Calculations on monoclinic ordered W0.5Mo0.5O3 (Pm) with SCAN (remark: doubtful: it includes the strain energy of another functional's geometry) yield a formation energy of -2.15 eV per atom.
Calculations on monoclinic CsLi2AuS2 (C2/m) with PET-OMat-S (machine-learned potential) yield a formation energy of -0.95 eV per atom.
Calculations on monoclinic Bi3SbSe2Te4 (Cm) with PBE+D3(BJ) yield a formation energy of -0.24 eV per atom.
With r²SCAN+rVV10, we obtain for a sheet of monoclinic TaWS2Te2 (Cm) (1 monolayer) (remark: doubtful: it includes the strain energy of another functional's geometry) a formation energy of -0.53 eV per atom.
With vdW-DF, we obtain for PtMo3Te8 (Pmm2) (remark: doubtful: it includes the strain energy of another functional's geometry) a formation energy of -0.05 eV per atom.
Calculations on hexagonal ZrNbN2 (P-6m2) with DFT-PBE yield a formation energy of -1.41 eV per atom.
With DFT-PBEsol, we obtain for trigonal ordered ScIn0.5Ga0.5O3 (P-3m1) a formation energy of -2.56 eV per atom.
Calculations on orthorhombic TaNb2N3 (Amm2) with DFT-PBE yield a formation energy of -1.14 eV per atom.